According to HSE06, cryolite-type ScNa3Cl6 (biaxially strained by -2.4% in the (001) plane, cell otherwise fixed) has a theoretical direct gap Eg,dir of 5.733 eV.
In experiments on unstrained ZnSe (F-43m), the band gap is 2.58 eV (298 K). According to GW (G0W0 from PBE), sphalerite ZnSe (-1% (001) biaxial strain) has a theoretical direct gap Eg,dir of 2.375 eV.
According to LAK, Ba2SrTi3O9 (space group Cmmm) (at 20 GPa) has a theoretical direct gap Eg,dir of 2.711 eV.
According to PBE, InHF2 (space group #123) (biaxially strained by +3% in the (001) plane, cell otherwise fixed) has a theoretical direct gap Eg,dir of 1.715 eV.